DFT results

crystal & case & theory & remark & energy gain on capture of a free S atom (positive if bound) without change of the charge state -1 [eV] & energy released on binding a free S atom when E_F lies at the top of the In0.5Ga0.5As valence band [eV] & E_b vs. free S atom (E_F = E_v + E_g/2 in In0.5Ga0.5As, > 0 if bound) [eV] & S binding energy E_b (free-atom reference, positive if bound, E_F at the In0.5Ga0.5As CBM) [eV] \\
\hline
As dangling bond (backed by one As, one Ga and one In) with added S near the interface of Al2O3 on As-terminated In0.5Ga0.5As(001) & 0.9 Å beneath the top (001) surface of In0.5Ga0.5As, As-terminated, in contact with Al2O3, interface 1 & r2SCAN meta-GGA & one site in one model; the site was built around H, so may be tight; a lower structure may be missing; the passivant also bonds to other atoms; not checked against measurements & 3.94 & 3.94 & 3.94 & 3.94 \\